Computed values

Fe2TiSi [Fm-3m]; r²SCAN+rVV10; magnetic moment: 0.00 μB/atom
KBS2 [R-3c]; r²SCAN; magnetic moment: 0.00 μB/atom
monoclinic FeGa₂P₃O₁₂ [C2]; r²SCAN+U; magnetic moment: 0.00 μB/atom
tetragonal HfSeI [P4₂/mmc]; r²SCAN; magnetic moment: 0.00 μB/atom
tetragonal TlY₄In₃As₈O₃₂ [I4̄2m]; B3LYP; magnetic moment: 0.00 μB/atom
orthorhombic Ni₈FeLaGe₄ [Fmm2]; r²SCAN; magnetic moment: 0.00 μB/atom
trigonal SnGe₄O₉ [P321]; HSE; magnetic moment: 0.00 μB/atom
hexagonal Mn₂Si [P6₃/mmc]; r²SCAN; magnetic moment: 2.01 μB/atom
orthorhombic In₃Mg₂Sc [Cmmm]; r²SCAN; magnetic moment: 0.00 μB/atom
monoclinic BaMnAs₂O₈ [C2/m]; r²SCAN+U; magnetic moment: 0.00 μB/atom
tetragonal Hg₃Hf₅ [P4/mmm]; r²SCAN; magnetic moment: 0.00 μB/atom
orthorhombic SrV₂O₆ (strontium metavanadate) [Pnma]; r²SCAN+U; magnetic moment: 0.00 μB/atom
monoclinic TlAsO₂ [Cc]; r²SCAN; magnetic moment: 0.00 μB/atom
Li5NiNb6O18 [P3]; r²SCAN (remark: the magnetic order is undecided); magnetic moment: 0.03 μB/atom
Y2Cu7 [R-3m]; r²SCAN; magnetic moment: 0.00 μB/atom
Cd2AuAlSe4 [I-42m]; r²SCAN+rVV10; magnetic moment: 0.00 μB/atom
monoclinic Cr₇Mg₁₆SbN₂₄ [Pm]; r²SCAN (remark: the magnetic order is undecided); magnetic moment: 0.15 μB/atom
cubic Si₂₈C₃P [I4̄3m]; B3LYP; magnetic moment: 0.00 μB/atom
monoclinic Nb₇CrLi₂₄O₃₂ [Cm]; r²SCAN (remark: the magnetic order is undecided); magnetic moment: 0.02 μB/atom
trigonal Cd₃PCl₃ [P3̄m1]; r²SCAN+rVV10; magnetic moment: 0.00 μB/atom
monoclinic Ir₄La₈Ca [C2/m]; r²SCAN; magnetic moment: 0.00 μB/atom
tetragonal Ta₂N (ditantalum nitride) [P4/nmm]; r²SCAN; magnetic moment: 0.00 μB/atom
orthorhombic ZnCs₂Te₂ [Ibam]; r²SCAN; magnetic moment: 0.00 μB/atom
CdInAlTe4 [I-4]; r²SCAN+rVV10; magnetic moment: 0.00 μB/atom